{"formula": "MgCd3O4", "sg": "Pm-3m", "xc": "GGA-PBE", "remark": "doubtful: it includes the strain energy of another functional's geometry", "energy of mixing from MgO and CdO in the Fm-3m structure [meV/atom]": 90.06}
{"formula": "MgCdO2", "sg": "P4/mmm", "xc": "PBE+D4", "remark": "doubtful: it includes the strain energy of another functional's geometry", "energy of mixing from MgO and CdO in the Fm-3m structure [meV/atom]": 139.8}